Simulation summary

The point defect Se_Te in Sn3Te2S2 (P-1) (site fraction 1/10) was studied in r²SCAN, where its substitution energy equals -0.2 eV.
The point defect Ba_La in LaO2 (Immm) (site fraction 1/10) was studied in AM05 (remark: doubtful: the moment doesn't fit the electron count, so bands are partly filled on this k-mesh), where its net spin moment of the cell equals 0.556 μB and its largest spin moment on one atom equals 0.034 μB.
A sheet of TaHf2Se6 (R-3) (1 ML) was studied in HSE06+D3(BJ), where its calculated band gap equals 0.0 eV.
Within PET-MAD-S 1.6 (machine-learned potential), the point defect Pb_Bi in Sc4C2Bi (R-3m) (site fraction 1/4) is found to have a substitution energy of 0.0 eV.
Within r²SCAN, the (100) surface plane of TiNaK2OF5 (I4mm) (8.8-Å-thick slab) is found to have an ionization potential of 7.2 eV.
The (11-20) surface of Ba2Pd6GaAl (R-3) (10.0 Å film) was studied in HSE, where its calculated band gap equals 0.0 eV.
Within GGA-PBEsol, a neutral Rh vacancy in SrRhGa6 (P4/mmm) (32-atom cell) is found to have a density of states within about 0.4 eV of the Fermi level of 0.335 states/eV per atom.
Zn2Ag2LaSr3 (Cm) was studied in GGA-PBEsol, where its volume equals 29 Å³ per atom.